{"formula": "amorphous InGaZnO4 generated with a cooling rate of 270 K/ps", "case": "O atom (bonded to 1 In, 1 Ga and 2 Zn; 2.97 Å from the defect) at interstitial H (charge -1; as H on metal; nearest metals Ga at 1.7 Å, In at 2.3 Å, Ga at 2.5 Å, Ga at 2.6 Å and Zn at 3.1 Å)", "xc": "r2SCAN", "remark": "not checked against measurements; a learned potential made the glass; usually not the lowest form at this charge; without the cell's charged background, about 0.2 eV higher per unit of positive charge; with the core hole its sign may differ", "O 1s binding energy shift in the initial-state approximation, relative to the O mean in the pristine film [eV]": 0.14, "ΔEB(O 1s, initial state) with respect to the same site in the defect-free cell [eV]": -0.07}
{"formula": "amorphous indium zinc oxide with an atomic In:Zn ratio of 1:1", "case": "O atom (neighbours In at 2.09 Å (which has 5 O), In at 2.19 Å (6 O), In at 2.28 Å (6 O), In at 2.34 Å (5 O); 2.37 Å from the defect) at an O vacancy (charge +2; the missing O was bonded to 3 In and 1 Zn; nearest metals Zn at 2.1 Å, In at 2.2 Å, In at 2.5 Å, In at 2.7 Å and Zn at 3.4 Å)", "xc": "r2SCAN", "remark": "not checked against measurements; a learned potential made the glass; without the cell's charged background, about 0.2 eV higher per unit of positive charge; with the core hole its sign may differ", "O 1s binding energy shift in the initial-state approximation, relative to the O mean in the pristine film [eV]": 0.26, "ΔEB(O 1s, initial state) with respect to the same site in the defect-free cell [eV]": 0.70}
{"formula": "amorphous In-Ga-Zn oxide (In:Ga:Zn = 3:1:2)", "case": "O atom (neighbours Zn at 1.97 Å (which has 4 O), In at 2.10 Å (6 O), In at 2.16 Å (5 O), In at 2.31 Å (5 O)), defect-free, quenched sample 1", "xc": "r2SCAN", "remark": "not checked against measurements; a learned potential made the glass", "O 1s binding energy shift in the initial-state approximation, relative to the O mean in the pristine film [eV]": -0.19}
{"formula": "amorphous In-Ga-Zn oxide (In:Ga:Zn = 1:2:1)", "case": "O atom (bonded to 1 Ga and 3 Zn; 3.53 Å from the defect) at an O vacancy (charge +2; the missing O was bonded to 1 In, 2 Ga and 1 Zn; nearest metals Ga at 2.4 Å, Zn at 2.5 Å, In at 2.5 Å, Ga at 2.8 Å and Ga at 3.6 Å)", "xc": "r2SCAN", "remark": "not checked against measurements; a learned potential made the glass; without the cell's charged background, about 0.2 eV higher per unit of positive charge; with the core hole its sign may differ", "O 1s binding energy shift in the initial-state approximation, relative to the O mean in the pristine film [eV]": 0.03, "ΔEB(O 1s, initial state) with respect to the same site in the defect-free cell [eV]": 0.29}